- tetragonal Pt3Al (P4/mbm, #127), W(Pt) center (site 3 of 3), 1 out of 24: HSE12s (remark: doubtful: the cells may differ in a second way, such as a distortion that only some of them made, so their differences needn't come from the stated change) DOS within ~0.4 eV of EF 0.375 states/eV per atom
- Ba2IrPtGe (P4/nmm, #129), V(Ir)⁰ center, calculated in a cell of 30 atoms: DFT-r2SCAN DOS within ~0.4 eV of EF 0.413 states/eV per atom